Compound; System; Theory; Remark; Result
freestanding (110)-oriented tetragonal HfO2 (P42/nmc) thin film with a thickness of 4 cation layers; indexed with a = 3.6 Å, b = 3.6 Å, c = 5.2 Å, 2 × (O → 2 F) per 26 Å² surface cell on each side; r2SCAN+rVV10; "not checked against measurements; the film left that phase as it relaxed, and what it became depends on the search"; "surface excess energy per unit area, averaged over the top and bottom surfaces and referenced to the crystal and free HF and H2O at 0 K -1.611 J m-2; E_rel w.r.t. bulk monoclinic P21/c, HF(g) and H2O(g) at 0 K -525.7 meV per cation; absolute vacuum-level difference between the two surfaces 0.00 eV"
free-standing Hf0.5Zr0.5O2 slab (parent phase: polar orthorhombic Pca21, orientation: (111), cation layers: 5); P_s along c, interleaved Hf and Zr atomic layers, H⁺(ads) on the negative surface and OH⁻(ads) on the positive, 2 each per 45 Å² cell; one-shot HSE06 on r2SCAN+rVV10 orbitals and geometries; "not checked against measurements; includes the effect of the field from its faces' net charge; it may have no barrier to the lower form; only metastable"; "surface excess energy per unit area relative to the parent crystal and gaseous H2O at 0 K, averaged over both sides 0.799 J m-2; total energy referenced to the bulk monoclinic (P21/c) crystal and isolated H2O molecules at T = 0 K 292.4 meV per cation; E(products) − E(reactants) per pair of charges put on the faces when the bare slab takes up H2O -1.407 eV"
a free-standing (001) film of 6 cation layers cut from polar orthorhombic (Pca21) ZrO2; polar axis c, with 2 HCl taken up on each face per 27 Å² cell, faces named by its polarization as cut; one-shot HSE06 on r2SCAN+rVV10 orbitals and geometries; "not checked against measurements; the film left that phase as it relaxed, and what it became depends on the search"; "surface excess energy per unit area relative to the parent crystal and gaseous HCl at 0 K, averaged over both sides -0.097 J m-2; total energy referenced to the bulk monoclinic (P21/c) crystal and isolated HCl molecules at T = 0 K 35.5 meV per cation"